Simulation summary

[optB88-vdW//rev-vdW-DF2] SiH₃CH₃* scission to SiH₂CH₃* + H* on Si-terminated PtSi (011) (axis convention b < a < c) precovered by 5.1 F nm⁻², cell cross-section 1.58 nm^2 (remark: the same calculation in rev-vdW-DF2 missed its lab check on clean surfaces' barriers; any barrier to entering the layer is left out): apparent activation barrier, referenced to the gas-phase reactant = -0.04 eV
[r2SCAN on HSE06 geometries] alpha-Al₂O₃, Sc_Al, charge +1, spin 1/2, about C1 symmetry, nucleus: Al with 6 O at 1.84 to 1.97 Å, 1.92 Å from the atom with the most spin: Voronoi spin population of the atom = -0.004 electrons
[r2SCAN+rVV10] a free-standing (010) film of 4 cation layers cut from polar orthorhombic (Pca21) ZrO2, polar axis c, with 2 H2O taken up on each face per 27 Å² cell (remark: not checked against measurements; the bare film is only metastable; it may have no barrier to the lower form; sensitive to the arrangement of H; only metastable): ΔIP vs. bare film (bulk VBM reference, mean of both surfaces) = -0.42 eV
[rev-vdW-DF2] Ru(cod)(CO)3 adsorbed on Ru(0001) precovered with 1.3 cod per nm², 1.59 nm² cell, cod: 1,5-cyclooctadiene (remark: an adsorbed state may be short-lived): minimum Ru-Ru bond length between adsorbate and surface = 2.67 Å, closest C(ads)–Ru(surf) contact = 2.06 Å, closest O(ads)–Ru(surf) contact = 2.16 Å, largest Ru-C bond length inside the adsorbate = 2.28 Å, largest C-C bond length inside the adsorbate = 1.54 Å, largest C-O bond length inside the adsorbate = 1.27 Å
[PBEsol ΔSCF on HSE06 geometries] Ge(001)–GeO₂ interface, O atom (bonded to 2 Ge at 1.74 to 1.76 Å with an angle of 151°; 3.0 Å from the defect's centre; 1.3 Å into the amorphous GeO2 from the interface) at an O vacancy (charge 0; 0.1 Å into the amorphous GeO2 from the interface) in a stack (remark: atoms' shifts narrowly missed their lab check; one small model of the interface): ΔBE (O 1s, same atom, with defect minus without) = -0.47 eV, O 1s initial-state shift referenced to the same atom without the defect = -0.17 eV, final-state term of ΔEB(O 1s) relative to the same atom in the defect-free model = -0.30 eV
[optB88-vdW//rev-vdW-DF2] reaction Hf(NH2)CpCl3* → HfCpCl3* + NH2* on Hf/N-terminated HfN(100) (remark: the same calculation in rev-vdW-DF2 missed its lab check): forward barrier Ea,fwd, referenced to the adsorbed reactant = 1.00 eV
[r2SCAN] amorphous In-Ga-Zn oxide (In:Ga:Zn = 4:2:3), O atom (bonded to 2 In, 1 Ga and 1 Zn; 3.25 Å from the defect) at an O vacancy with one H 3.7 Å away (charge -1; as H on metal; the missing O was bonded to 1 In, 1 Ga and 2 Zn; the metals nearest to the vacant site are Zn at 1.6 Å, In at 2.0 Å, In at 2.2 Å, Zn at 2.3 Å and Ga at 3.0 Å) (remark: not checked against measurements; a learned potential made the glass; it may ionize in a larger cell; metals trap two of the electrons, and in HSE06 such forms are almost never as stable as charge +1; without the cell's charged background, about 0.2 eV higher per unit of positive charge; with the core hole its sign may differ): O 1s XPS binding energy shift (initial-state approximation) referenced to the mean of all O sites in the defect-free film = 0.46 eV, O 1s binding energy shift without final-state effects, relative to the same atom in the absence of the defect = -0.20 eV
[HSE06 on r2SCAN geometries] GaAs (F-43m) with Pb on 6.25% of the Ga sites (1.4×10²¹ cm⁻³), periodic array of neutral dopants, at the undoped r2SCAN lattice, no spin-orbit coupling (remark: not checked against measurements; a negative gap means that bands overlap; its carriers are neither clearly free nor bound): computed gap between occupied and unoccupied bands of the doped supercell at the sampled k-points = -0.221 eV
[binary-encounter-Bethe (BEB) theory on G0W0 levels//ωB97X-D3(BJ)] gaseous SiH(NH2), name: amidohydridosilicon (remark: this method missed its lab check): maximum of the total ionization cross section σ_ion(E) for electron collisions = 7.04 Å²
[rev-vdW-DF2] inward diffusive transport of P at the mixed Ni–Si termination of NiSi(111), lattice parameters ordered b < a < c, 1.3 atoms nm⁻² P, P moving from its lowest-energy site at 0–2.15 Å depth to its lowest-energy site at 2.15–4.3 Å depth (remark: not checked against measurements; metastable, as a structure with a displaced host atom lies over 1 eV lower; the saddle leads to a state with a displaced host atom; not the effective barrier, as the route passes a lower minimum that would trap the atom): energy of the saddle point relative to the starting site, without zero-point energy = 1.08 eV
[LDA] bilayer of GaSe-type Ga2SSe (Se-Ga-Ga-S from the bottom) on PtSe2 in AbC BaaB stacking, stacking sequence read from the bottom up, capital letters denote anions, lattice-matched by strain (remark: not checked against measurements): computed band gap = 1.05 eV
[rev-vdW-DF2] Ir(hfac)(CO)₂(ads) → Ir(hfac)(CO)(ads) + CO(ads) on Ir(111) bearing 15.5 Zn atoms per square nanometre, 1.61 nm² cell, hfac: hexafluoroacetylacetonate: iridium-carbon distance in the activated complex (bond being broken) = 2.87 Å, imaginary frequency of the transition state (magnitude, rigid slab) = 85 cm^-1, q_ads(TS), net Bader charge = -1.75 e, ZPVE correction to the forward barrier height = -0.05 eV
[RPBE at r2SCAN's lattice] MgO, N_O–Ti_Mg, charge +1, C4v symmetry, local vibrational mode: the only one, mainly a stretch of Ti-N (remark: its lab check passed, but had no case like this): wave number within the harmonic approximation = 812 cm^-1
[r2SCAN ΔSCF on r2SCAN+rVV10 geometries] fluorinated m-HfO₂(1̄11) slab with 18.3 F atoms per nm² of surface, Co atom (bonded to 5 C and Co; one of 2 alike) of intact adsorbed dicobalt hexacarbonyl tert-butylacetylene, at a coverage of 0.76/nm² (remark: not checked against measurements; the surface is metastable, as it has a lower form; a bond of the surface opens; less sure for a transition metal in a compound): initial-state part of the Co 2p3/2 shift (relative to Co bonded to 5 C and Co in gaseous CCTBA) = 0.80 eV
[transition-state theory on r2SCAN-D4//PBE0-D3(BJ) with Lindemann falloff] gas-phase reaction Al(CH3)Br2 → AlBr + CH3Br (remark: the same calculation in ωB97M-V missed its lab check on main-group rates; the program warned about an electronic state): log10 of the rate coefficient in s⁻¹ at 300 °C with N₂ as bath gas at 100 Pa = -22.8
[LDA] layered hexagonal (held flat) AlN with Si on 6.25% of the cation sites and compensating vacancies on 2.08% of the cation sites, clamped to the wurtzite phase's (0001) plane at -1% biaxial strain, one quasi-random Al44Si3N48 cell (remark: not checked against measurements): film energy relative to the wurtzite-type film = 452.5 meV per formula unit